Calculated properties

| Compound | Symmetry | Case | Functional | Remark | Result |
|---|---|---|---|---|---|
| Sc2In2AlN5 | C2/m | -0.75% uniaxial strain along [010] | CHGNet 0.3.0 (machine-learned potential) | - | E$_{strained}$ − E$_{unstrained}$ 0.308 meV per atom; uniaxial stress (+ tensile, − compressive) -1.209 GPa |
| NiO | P4$_2$/mmc, tetragonal | +2% uniaxial strain parallel to [100] | PBE | - | E$_{strained}$ − E$_{unstrained}$ 2.636 meV per atom; uniaxial stress (+ tensile, − compressive) 4.157 GPa |
| AlGaO$_4$Zn | R3m, rhombohedral | -3% uniaxial strain parallel to [11$\bar{2}$0] | PBE | - | E$_{strained}$ − E$_{unstrained}$ 4.136 meV per atom; uniaxial stress (+ tensile, − compressive) -4.037 GPa |
| Ag$_2$CuSn | Pmm2, orthorhombic | +1% (010) biaxial strain | PBE | doubtful | E$_{strained}$ − E$_{unstrained}$ 1.085 meV per atom |